tetragonal copper niobate (space group P42/mnm)
functional: DFT-r2SCAN
enthalpy of formation: -2.37 eV/atom